Task: estimate the r²SCAN + SOC result for electrons in BaAgSb (P63/mmc) (remark: The undoped crystal's own electrons and holes change the coefficient by 10 μV/K or more up to 10¹⁸ per cm³ at 300 K, up to 10¹⁹ at 600 K and up to 10²⁰ at 900 K, and the second set's often at heavier doping and lower temperature too. Those values, of which some even have their sign reversed, hang on the gap, and on giving electrons and holes the same relaxation time. r2SCAN usually makes a gap too narrow. HSE06 gives these bands a gap of 0.33 eV).
Answer: thermoelectric power (TEP) at 900 K with doping of 1e+18 per cubic centimetre 9 μV/K, thermoelectric power (TEP) at 900 K with doping of 1e+19 per cubic centimetre -50 μV/K, thermoelectric power (TEP) at 900 K with doping of 1e+20 per cubic centimetre -233 μV/K and thermoelectric power (TEP) at 900 K with doping of 1e+21 per cubic centimetre -129 μV/K

Q: What does r²SCAN + SOC give for valence-band holes in tetragonal Sr$_3$In$_2$O$_6$ (No. 139)?
A: The thermoelectric power (TEP) at 900 K with doping of 1e+18 per cubic centimetre is 690 μV/K, the thermoelectric power (TEP) at 900 K with doping of 1e+19 per cubic centimetre is 493 μV/K, the thermoelectric power (TEP) at 900 K with doping of 1e+20 per cubic centimetre is 297 μV/K and the thermoelectric power (TEP) at 900 K with doping of 1e+21 per cubic centimetre is 123 μV/K.

Task: estimate the HSE06 + SOC result for valence-band holes in LiInSi$_2$O$_6$ pyroxene.
Answer: thermoelectric power (TEP) at 900 K with doping of 1e+18 per cubic centimetre 836 μV/K, thermoelectric power (TEP) at 900 K with doping of 1e+19 per cubic centimetre 638 μV/K, thermoelectric power (TEP) at 900 K with doping of 1e+20 per cubic centimetre 440 μV/K and thermoelectric power (TEP) at 900 K with doping of 1e+21 per cubic centimetre 244 μV/K

Q: What does HSE06 + SOC give for electrons in BaCaAs2O7 (P-1)?
A: The thermoelectric power (TEP) at 900 K with doping of 1e+18 per cubic centimetre is -544 μV/K, the thermoelectric power (TEP) at 900 K with doping of 1e+19 per cubic centimetre is -347 μV/K and the thermoelectric power (TEP) at 900 K with doping of 1e+20 per cubic centimetre is -164 μV/K.

Task: estimate the r²SCAN + SOC result for mobile electrons in cubic YGaF$_6$ (No. 225).
Answer: thermoelectric power (TEP) at 900 K with doping of 1e+18 per cubic centimetre -573 μV/K, thermoelectric power (TEP) at 900 K with doping of 1e+19 per cubic centimetre -376 μV/K and thermoelectric power (TEP) at 900 K with doping of 1e+20 per cubic centimetre -188 μV/K

Task: estimate the r²SCAN + SOC result for mobile electrons in orthorhombic BaZnS$_2$ (No. 62).
Answer: thermoelectric power (TEP) at 900 K with doping of 1e+18 per cubic centimetre -556 μV/K, thermoelectric power (TEP) at 900 K with doping of 1e+19 per cubic centimetre -359 μV/K and thermoelectric power (TEP) at 900 K with doping of 1e+20 per cubic centimetre -179 μV/K

Task: estimate the r²SCAN + SOC result for valence-band holes in beta-HfNBr.
Answer: thermoelectric power (TEP) at 900 K with doping of 1e+18 per cubic centimetre 659 μV/K, thermoelectric power (TEP) at 900 K with doping of 1e+19 per cubic centimetre 461 μV/K, thermoelectric power (TEP) at 900 K with doping of 1e+20 per cubic centimetre 266 μV/K and thermoelectric power (TEP) at 900 K with doping of 1e+21 per cubic centimetre 99 μV/K

Q: What does HSE06 + SOC give for mobile electrons in triclinic C$_8$H$_5$N$_4$NaO$_4$ (No. 2) (remark: The electrons are so heavy that they may hop rather than move in bands, which the calculation assumes)?
A: The thermoelectric power (TEP) at 900 K with doping of 1e+18 per cubic centimetre is -739 μV/K, the thermoelectric power (TEP) at 900 K with doping of 1e+19 per cubic centimetre is -540 μV/K, the thermoelectric power (TEP) at 900 K with doping of 1e+20 per cubic centimetre is -341 μV/K and the thermoelectric power (TEP) at 900 K with doping of 1e+21 per cubic centimetre is -135 μV/K.

Task: estimate the HSE06 + SOC result for mobile electrons in monoclinic Cu$_2$CdSiSe$_3$S (No. 8).
Answer: thermoelectric power (TEP) at 900 K with doping of 1e+18 per cubic centimetre -410 μV/K, thermoelectric power (TEP) at 900 K with doping of 1e+19 per cubic centimetre -221 μV/K and thermoelectric power (TEP) at 900 K with doping of 1e+20 per cubic centimetre -89 μV/K

Task: estimate the r²SCAN + SOC result for mobile electrons in triclinic C$_6$H$_6$N$_4$O$_3$Pb (No. 2) (remark: The electrons are so heavy that they may hop rather than move in bands, which the calculation assumes).
Answer: thermoelectric power (TEP) at 900 K with doping of 1e+18 per cubic centimetre -758 μV/K, thermoelectric power (TEP) at 900 K with doping of 1e+19 per cubic centimetre -559 μV/K, thermoelectric power (TEP) at 900 K with doping of 1e+20 per cubic centimetre -360 μV/K and thermoelectric power (TEP) at 900 K with doping of 1e+21 per cubic centimetre -148 μV/K

Task: estimate the HSE06 + SOC result for valence-band holes in orthorhombic Sr$_4$HfTi$_3$O$_{12}$ (No. 65).
Answer: thermoelectric power (TEP) at 900 K with doping of 1e+18 per cubic centimetre 839 μV/K, thermoelectric power (TEP) at 900 K with doping of 1e+19 per cubic centimetre 641 μV/K, thermoelectric power (TEP) at 900 K with doping of 1e+20 per cubic centimetre 443 μV/K and thermoelectric power (TEP) at 900 K with doping of 1e+21 per cubic centimetre 246 μV/K

Q: What does HSE06 + SOC give for valence-band holes in monoclinic RbAuI$_3$ (No. 12)?
A: The thermoelectric power (TEP) at 900 K with doping of 1e+18 per cubic centimetre is 57 μV/K, the thermoelectric power (TEP) at 900 K with doping of 1e+19 per cubic centimetre is 436 μV/K, the thermoelectric power (TEP) at 900 K with doping of 1e+20 per cubic centimetre is 267 μV/K and the thermoelectric power (TEP) at 900 K with doping of 1e+21 per cubic centimetre is 85 μV/K.

Task: estimate the r²SCAN + SOC result for valence-band holes in magnesite (MgCO$_3$) (No. 167).
Answer: thermoelectric power (TEP) at 900 K with doping of 1e+18 per cubic centimetre 908 μV/K, thermoelectric power (TEP) at 900 K with doping of 1e+19 per cubic centimetre 710 μV/K, thermoelectric power (TEP) at 900 K with doping of 1e+20 per cubic centimetre 512 μV/K and thermoelectric power (TEP) at 900 K with doping of 1e+21 per cubic centimetre 312 μV/K

Task: estimate the HSE06 + SOC result for valence-band holes in tetragonal BiIn$_2$Te$_4$ (No. 126).
Answer: thermoelectric power (TEP) at 900 K with doping of 1e+18 per cubic centimetre 616 μV/K, thermoelectric power (TEP) at 900 K with doping of 1e+19 per cubic centimetre 441 μV/K, thermoelectric power (TEP) at 900 K with doping of 1e+20 per cubic centimetre 247 μV/K and thermoelectric power (TEP) at 900 K with doping of 1e+21 per cubic centimetre 82 μV/K

Q: What does r²SCAN + SOC give for valence-band holes in monoclinic Ba$_3$P$_3$N$_7$ (No. 13)?
A: The thermoelectric power (TEP) at 900 K with doping of 1e+18 per cubic centimetre is 750 μV/K, the thermoelectric power (TEP) at 900 K with doping of 1e+19 per cubic centimetre is 552 μV/K, the thermoelectric power (TEP) at 900 K with doping of 1e+20 per cubic centimetre is 353 μV/K and the thermoelectric power (TEP) at 900 K with doping of 1e+21 per cubic centimetre is 155 μV/K.

Task: estimate the r²SCAN + SOC result for holes in BiCuPtS3 (P212121) (remark: The undoped crystal's own electrons and holes change the coefficient by 10 μV/K or more up to 10¹⁹ per cm³ at 600 K and up to 10²⁰ at 900 K, and the second set's often at heavier doping and lower temperature too. Those values, of which some even have their sign reversed, hang on the gap, and on giving electrons and holes the same relaxation time. r2SCAN usually makes a gap too narrow. HSE06 gives these bands a gap of 0.96 eV).
Answer: thermoelectric power (TEP) at 900 K with doping of 1e+18 per cubic centimetre -47 μV/K, thermoelectric power (TEP) at 900 K with doping of 1e+19 per cubic centimetre 36 μV/K, thermoelectric power (TEP) at 900 K with doping of 1e+20 per cubic centimetre 304 μV/K and thermoelectric power (TEP) at 900 K with doping of 1e+21 per cubic centimetre 164 μV/K

Q: What does r²SCAN + SOC give for mobile electrons in monoclinic PtGeO$_4$ (No. 12)?
A: The thermoelectric power (TEP) at 900 K with doping of 1e+18 per cubic centimetre is -672 μV/K, the thermoelectric power (TEP) at 900 K with doping of 1e+19 per cubic centimetre is -475 μV/K, the thermoelectric power (TEP) at 900 K with doping of 1e+20 per cubic centimetre is -287 μV/K and the thermoelectric power (TEP) at 900 K with doping of 1e+21 per cubic centimetre is -154 μV/K.

Q: What does r²SCAN + SOC give for valence-band holes in tetragonal Mg$_6$CdZnO$_8$ (No. 123)?
A: The thermoelectric power (TEP) at 900 K with doping of 1e+18 per cubic centimetre is 610 μV/K, the thermoelectric power (TEP) at 900 K with doping of 1e+19 per cubic centimetre is 411 μV/K, the thermoelectric power (TEP) at 900 K with doping of 1e+20 per cubic centimetre is 213 μV/K and the thermoelectric power (TEP) at 900 K with doping of 1e+21 per cubic centimetre is 43 μV/K.

Task: estimate the r²SCAN + SOC result for mobile electrons in hexagonal YbZnPb (No. 186) (remark: The undoped crystal's own electrons and holes change the coefficient by 10 μV/K or more up to 10²¹ per cm³ at 300 K, up to 10²¹ at 600 K and up to 10²¹ at 900 K, and the second set's often at heavier doping and lower temperature too. Those values hang on the overlap, and on giving electrons and holes the same relaxation time. r2SCAN can close a real gap).
Answer: thermoelectric power (TEP) at 900 K with doping of 1e+18 per cubic centimetre -69 μV/K, thermoelectric power (TEP) at 900 K with doping of 1e+19 per cubic centimetre -69 μV/K, thermoelectric power (TEP) at 900 K with doping of 1e+20 per cubic centimetre -69 μV/K and thermoelectric power (TEP) at 900 K with doping of 1e+21 per cubic centimetre -63 μV/K

Task: estimate the r²SCAN + SOC result for electrons in Na5ReO6 (C2/m).
Answer: thermoelectric power (TEP) at 900 K with doping of 1e+18 per cubic centimetre -794 μV/K, thermoelectric power (TEP) at 900 K with doping of 1e+19 per cubic centimetre -595 μV/K, thermoelectric power (TEP) at 900 K with doping of 1e+20 per cubic centimetre -397 μV/K and thermoelectric power (TEP) at 900 K with doping of 1e+21 per cubic centimetre -199 μV/K

Q: What does r²SCAN + SOC give for valence-band holes in orthorhombic Li$_2$BaSi (No. 59) (remark: The undoped crystal's own electrons and holes change the coefficient by 10 μV/K or more up to 10²⁰ per cm³ at 300 K, up to 10²⁰ at 600 K and up to 10²⁰ at 900 K, and the second set's often at heavier doping and lower temperature too. Those values hang on the overlap, and on giving electrons and holes the same relaxation time. r2SCAN can close a real gap. HSE06 gives these bands no gap)?
A: The thermoelectric power (TEP) at 900 K with doping of 1e+18 per cubic centimetre is 9 μV/K, the thermoelectric power (TEP) at 900 K with doping of 1e+19 per cubic centimetre is 11 μV/K, the thermoelectric power (TEP) at 900 K with doping of 1e+20 per cubic centimetre is 27 μV/K and the thermoelectric power (TEP) at 900 K with doping of 1e+21 per cubic centimetre is 56 μV/K.

Task: estimate the r²SCAN + SOC result for mobile electrons in orthorhombic BaCl$_2$·H$_2$O (No. 62).
Answer: thermoelectric power (TEP) at 900 K with doping of 1e+18 per cubic centimetre -597 μV/K, thermoelectric power (TEP) at 900 K with doping of 1e+19 per cubic centimetre -401 μV/K, thermoelectric power (TEP) at 900 K with doping of 1e+20 per cubic centimetre -220 μV/K and thermoelectric power (TEP) at 900 K with doping of 1e+21 per cubic centimetre -91 μV/K

Task: estimate the r²SCAN + SOC result for valence-band holes in tetragonal SrV$_2$F$_{12}$ (No. 115) (remark: The holes are so heavy that they may hop rather than move in bands, which the calculation assumes).
Answer: thermoelectric power (TEP) at 900 K with doping of 1e+18 per cubic centimetre 965 μV/K, thermoelectric power (TEP) at 900 K with doping of 1e+19 per cubic centimetre 767 μV/K, thermoelectric power (TEP) at 900 K with doping of 1e+20 per cubic centimetre 569 μV/K and thermoelectric power (TEP) at 900 K with doping of 1e+21 per cubic centimetre 374 μV/K

Q: What does HSE06 + SOC give for mobile electrons in monoclinic AuAsO$_4$ (No. 15)?
A: The thermoelectric power (TEP) at 900 K with doping of 1e+18 per cubic centimetre is -830 μV/K, the thermoelectric power (TEP) at 900 K with doping of 1e+19 per cubic centimetre is -631 μV/K, the thermoelectric power (TEP) at 900 K with doping of 1e+20 per cubic centimetre is -433 μV/K and the thermoelectric power (TEP) at 900 K with doping of 1e+21 per cubic centimetre is -235 μV/K.

Task: estimate the r²SCAN + SOC result for mobile electrons in trigonal CdZn$_4$Te$_5$ (No. 156).
Answer: thermoelectric power (TEP) at 900 K with doping of 1e+18 per cubic centimetre -410 μV/K, thermoelectric power (TEP) at 900 K with doping of 1e+19 per cubic centimetre -232 μV/K and thermoelectric power (TEP) at 900 K with doping of 1e+20 per cubic centimetre -130 μV/K

Task: estimate the r²SCAN + SOC result for mobile electrons in tetragonal Cu$_3$AsO$_4$ (No. 121) (remark: The undoped crystal's own electrons and holes change the coefficient by 10 μV/K or more up to 10²⁰ per cm³ at 300 K, up to 10²¹ at 600 K and up to 10²¹ at 900 K, and the second set's often at heavier doping and lower temperature too. Those values hang on the overlap, and on giving electrons and holes the same relaxation time. r2SCAN can close a real gap. HSE06 gives these bands a gap of 0.39 eV).
Answer: thermoelectric power (TEP) at 900 K with doping of 1e+18 per cubic centimetre -66 μV/K, thermoelectric power (TEP) at 900 K with doping of 1e+19 per cubic centimetre -66 μV/K, thermoelectric power (TEP) at 900 K with doping of 1e+20 per cubic centimetre -66 μV/K and thermoelectric power (TEP) at 900 K with doping of 1e+21 per cubic centimetre -63 μV/K

Task: estimate the HSE06 + SOC result for valence-band holes in monoclinic SrAgScSe$_3$ (No. 11).
Answer: thermoelectric power (TEP) at 900 K with doping of 1e+18 per cubic centimetre 619 μV/K, thermoelectric power (TEP) at 900 K with doping of 1e+19 per cubic centimetre 422 μV/K, thermoelectric power (TEP) at 900 K with doping of 1e+20 per cubic centimetre 231 μV/K and thermoelectric power (TEP) at 900 K with doping of 1e+21 per cubic centimetre 84 μV/K

Task: estimate the r²SCAN + SOC result for negative charge carriers (e⁻) in HfBaSi3O9 (P-6c2, No. 188).
Answer: thermoelectric power (TEP) at 900 K with doping of 1e+18 per cubic centimetre -646 μV/K, thermoelectric power (TEP) at 900 K with doping of 1e+19 per cubic centimetre -450 μV/K, thermoelectric power (TEP) at 900 K with doping of 1e+20 per cubic centimetre -266 μV/K and thermoelectric power (TEP) at 900 K with doping of 1e+21 per cubic centimetre -128 μV/K

Task: estimate the r²SCAN + SOC result for holes in As2SO6 (P21212).
Answer: thermoelectric power (TEP) at 900 K with doping of 1e+18 per cubic centimetre 725 μV/K, thermoelectric power (TEP) at 900 K with doping of 1e+19 per cubic centimetre 527 μV/K, thermoelectric power (TEP) at 900 K with doping of 1e+20 per cubic centimetre 330 μV/K and thermoelectric power (TEP) at 900 K with doping of 1e+21 per cubic centimetre 150 μV/K

Task: estimate the r²SCAN + SOC result for mobile electrons in M-NdNbO$_4$.
Answer: thermoelectric power (TEP) at 900 K with doping of 1e+18 per cubic centimetre -787 μV/K, thermoelectric power (TEP) at 900 K with doping of 1e+19 per cubic centimetre -589 μV/K, thermoelectric power (TEP) at 900 K with doping of 1e+20 per cubic centimetre -391 μV/K and thermoelectric power (TEP) at 900 K with doping of 1e+21 per cubic centimetre -200 μV/K

Q: What does r²SCAN + SOC give for mobile electrons in orthorhombic Ba$_2$SrCaSb$_2$O (No. 71) (remark: The undoped crystal's own electrons and holes change the coefficient by 10 μV/K or more up to 10¹⁸ per cm³ at 900 K, and the second set's often at heavier doping and lower temperature too. Those values hang on the gap, and on giving electrons and holes the same relaxation time. r2SCAN usually makes a gap too narrow. HSE06 gives these bands a gap of 0.76 eV)?
A: The thermoelectric power (TEP) at 900 K with doping of 1e+18 per cubic centimetre is -227 μV/K, the thermoelectric power (TEP) at 900 K with doping of 1e+19 per cubic centimetre is -280 μV/K and the thermoelectric power (TEP) at 900 K with doping of 1e+20 per cubic centimetre is -124 μV/K.

Q: What does HSE06 + SOC give for mobile electrons in trigonal BiMgTeO$_6$ (No. 163)?
A: The thermoelectric power (TEP) at 900 K with doping of 1e+18 per cubic centimetre is 9 μV/K, the thermoelectric power (TEP) at 900 K with doping of 1e+19 per cubic centimetre is 9 μV/K, the thermoelectric power (TEP) at 900 K with doping of 1e+20 per cubic centimetre is 9 μV/K and the thermoelectric power (TEP) at 900 K with doping of 1e+21 per cubic centimetre is 4 μV/K.